DFT results

With transition-state theory on rev-vdW-DF2//r2SCAN+rVV10, we obtain for the reaction RuCp2 → Ru(C5H5)* + C5H5* (RuCp2 = bis(cyclopentadienyl)ruthenium) on clean molybdenum (110) surface (1.12 nm² periodic slab, gas held at 10 Pa) (remark: this method missed its lab check on sticking probabilities; a higher saddle may lie on the way; crowded by its periodic images; the adsorbed molecule has a nearly broken bond; with estimated vibrations) a common logarithm of the forward reaction rate coefficient (per second, from the adsorbed state) at 250 °C of 2.7. Calculations on the reaction HfCp(NMe2)3 → C11H22HfN3* + H* (by C-H scission; HfCp(NMe2)3 = (cyclopentadienyl)tris(dimethylamido)hafnium) at a full inhibitor layer of trichloro(propyl)silane (bound by Si(nPr)Cl3 → SiC3H7Cl* + 2 Cl*; 1.3 per nm²), less one molecule per cell, on bare Ru(0001) (1.57 nm² cell, gas at 10 Pa) with transition-state theory on optB88-vdW//r2SCAN+rVV10 (remark: not checked against measurements; the inhibitors move aside, over an unknown barrier; with estimated vibrations) yield a log10(net TOF / s⁻¹) at 150 °C, without competing reactions of 4.1, a log10(net TOF / s⁻¹) at 250 °C, without competing reactions of 4.1 and a log10(net TOF / s⁻¹) at 350 °C, without competing reactions of 4.0. With HSE06, we obtain for interstitial Cl inside the layer in free-standing monolayer BiOCl (remark: the same atoms are lower as another defect; such sites, shapes and spins missed their lab check) a μ<sub>spin</sub>, net, at charge +2 of 1 μB, a μ<sub>spin</sub>, net, at charge +1 of 0.0 μB, a μ<sub>spin</sub>, net, at charge 0 of 1 μB and a μ<sub>spin</sub>, net, at charge -1 of 0.0 μB. Calculations on an O atom (bonded to 2 In and 1 Ga; 2.46 Å from the defect) at an O vacancy holding one H (charge -1; as H on metal; the missing O was bonded to 1 In and 2 Ga; nearest metals In at 1.5 Å, Ga at 1.7 Å, Ga at 2.7 Å, Ga at 3.5 Å and In at 3.7 Å) in In-Ga-O in the amorphous phase (In:Ga at. ratio 1:1) with r2SCAN (remark: such values missed their lab check; a learned potential made the glass; metals trap two of the electrons, and in HSE06 such forms are almost never as stable as charge +1) yield a C_Q(¹⁷O) of 4.50 MHz and a η<sub>Q</sub> of 0.67. Calculations on a Ba dopant on an In site in c-In<sub>2</sub>O<sub>3</sub> (site 8a, first coordination shell 6 × O, average site–O distance 2.18 Å) with r2SCAN with HSE06 band edges + a polaron self-interaction correction (remark: the host's gap may be too narrow; this method missed its lab check) yield a (0/−) defect level above the top of the valence band of 1.03 eV and a (0/−) defect level below the bottom of the conduction band of 1.57 eV. With RPBE on rescaled r2SCAN geometries, we obtain for an isolated 0.48 nm thick (111) slab of Nb (space group Im-3m, no. 229) (5 monolayers) a g(E<sub>F</sub>), electronic density of states per atom at the Fermi level of 1.02 states/(eV atom). Calculations on a C atom (in C7H5CoO2; bonded to O and Co) of reacted CoCp(CO)2 (inserted into a surface Si-Si bond) on F–Si(100)(2×1) with one Si–F bond per dimer atom (adsorbed at an areal density of 0.85/nm²) with PBEsol ΔSCF on r2SCAN+rVV10 geometries (remark: not checked against measurements; other products may be lower; less sure, as electrons probably drifted into a level that the hole pulls down) yield a core-level C 1s binding-energy shift (relative to C bonded to O and Co in gaseous CoCp(CO)2) of -0.61 eV. With ωB97M-V//ωB97X-D3(BJ), we obtain for the gas-phase dissociation ZrCpH3⁻ → ZrCpH2 + H⁻ (remark: not checked against measurements) an energy of dissociation at 0 K of 3.00 eV. With LC-ωPBE-D3(BJ)/SMD//B3LYP-D4, we obtain for Sn silicate Sn-O scission by HF<sub>2</sub>⁻ (Sn(OH)<sub>3</sub>-OSi(OH)<sub>3</sub> cluster, aqueous phase) (3 added explicit waters, c(etchant) = 1 mol/L, via initial addition of the new group to the metal) (remark: this method missed its lab check; the change with temperature is unreliable; the metal has fewer neighbors than in many solids, so may react far more easily than its film; the metal may hold too few waters; ωB97M-V's barriers on metals are below measured ones; forms with a further bridge, which can be much lower, were left out) a log10 k (Eyring, per bond, k in s⁻¹, 80 °C, 1 M etchant) of 5.2. Calculations on the gas-phase dissociation BCl(NH2)2⁺ → BCl(NH2)⁺ + NH2 with ωB97M-V//ωB97X-D3(BJ) (remark: not checked against measurements) yield an energy of dissociation at 0 K of 2.64 eV. With CCSD(T)//PBE0-D3(BJ), we obtain for the gas-phase reaction MoO2(acac)2 → MoO(acac)2 + O (acac: acetylacetonate) (remark: not checked against measurements; a ground state's spin is unsure) a heat of reaction, ΔH, at 298 K of 529.2 kJ mol⁻¹. Calculations on the gas-phase dissociation TaF5(NHMe2)⁻ → TaF5⁻ + HNMe2 with ωB97M-V//ωB97X-D3(BJ) (remark: not checked against measurements) yield an energy of dissociation at 0 K of 0.82 eV. Calculations on Y on Hf's site in HfZrO4 (space group Pc) (net spin 1 μB at charge 0 and 0 μB at charge -1) with DD-r2SCAN (remark: the same atoms are lower as another defect; the host also self-traps holes; such values missed their lab check) yield a vertical valence-band-to-defect transition energy, initial charge 0 of 2.34 eV. Calculations on H<sub>3</sub>PO<sub>4</sub>-induced Si–O bond scission in Si(OSiH<sub>3</sub>)(CH<sub>3</sub>)<sub>2</sub>–OSiH<sub>3</sub> (low-k OSG cluster model) in water (direct mechanism with no adduct intermediate, 3 additional explicit waters, etchant concentration 1 mol/L) with ωB97M-V/SMD//B3LYP-D4 (remark: this method missed its lab check) yield a largest free energy barrier at 25 °C measured from the reactants or any preceding minimum of 94.0 kJ mol⁻¹, a log10 k (Eyring, per bond, k in s⁻¹, 25 °C, 1 M etchant) of -3.7 and an Eyring log(k<sub>2</sub>/M⁻¹ s⁻¹) per bond at 25 °C and infinite dilution of -3.7. Calculations on an In atom (bonded to 4 As at 2.62 Å; 6.6 Å into the In0.5Al0.5As from the interface) in a stack of pseudomorphic In0.5Al0.5As on In0.5Ga0.5As(001) with HSE06 (remark: one small model of the interface; the alloy is an ordered stand-in) yield a ground-state In partial charge from intrinsic atomic orbitals of 0.25 e. With ωB97M-V//ωB97X-D3(BJ), we obtain for gaseous CrI2⁻ (anion of: chromium diiodide) a spin degeneracy of the electronic ground state of 6.